DFT results

We ran GGA-PBEsol on atomic chlorine adsorbed on the (111) surface of Cu (Fm-3m, #225) (non-reconstructed (557) slab, terraces 12.4 Å across, Cl at the (100)-type close-packed step, line density 1/(7.6 Å), Cl–Cu bonds: 2 to the step edge, 1 to the terrace) and found that its height above the unrelaxed step edge is 1.73 Å, its offset from the unrelaxed step edge towards the lower terrace is -0.31 Å and its shortest Cl-Cu distance is 2.25 Å.